{"compound": "Ba-Pt-Zn compound Ba₃Pt₄Zn₇", "space_group": "P1̄", "system": "neutral Zn_Pt (7-fold site), supercell of 28 atoms", "method": "BEEF-vdW", "density of states within about 0.4 eV of the Fermi level [states/eV per atom]": 0.454}